[LDA] δ-Pd2Al3 (P-3m1, #164): calculated band gap = 0.00 eV
[PBEsol] Ca2AsI (R-3m, #166): formation energy = -1.51 eV/atom
[GFN1-xTB (tight binding)] Pd7Sb (Fm-3m, #225) (remark: without LO-TO splitting): highest zone-center phonon frequency = 236 cm-1
[rMS-RPBEl] TaV2Mo5 (I4/mmm, #139): volume = 15.2 Å³/atom
[r2SCAN+D3(BJ)] As2Se3 (P-3m1): lattice constant a = 3.759 Å, lattice constant c = 9.502 Å, density = 5.524 g/cm³, mean distance to the nearest neighbour = 2.648 Å; vs expt.: As2Se3 (amorphous): density = 4.62 g/cm³ (290 K)
[r²SCAN] TiGa (P4/mmm, #123) (remark: doubtful): lattice constant c = 12.73 Å
[SevenNet-0+D3(BJ) (machine-learned potential)] Sb3AsO4F4 (P1, #1) (remark: without LO-TO splitting): highest zone-center phonon frequency = 660 cm-1
[WC] SrCaAuSb (F-43m): hole mass (harmonic mean over directions) = 0.117 m_e